Calculations on a Si dangling bond (backed by two C and one N) with added OH near the interface of nitrided SiO2 on 4H-SiC(11-20) (0.7 Å into the 4H-SiC from interface 2) with HSE06 (remark: one site in one model; the site was built around H, so may be tight; a lower structure may be missing; its depth differs with its charge; not checked against measurements) yield a binding energy (positive if bound) relative to a free OH radical (charge 0 before and after) of 5.37 eV, a binding energy (positive if bound) relative to a free OH radical (Fermi level at the VBM of 4H-SiC) of 3.96 eV, a binding energy (positive if bound) relative to a free OH radical (Fermi level at mid-gap of 4H-SiC) of 5.37 eV and a binding energy (positive if bound) relative to a free OH radical (Fermi level at the CBM of 4H-SiC) of 5.00 eV.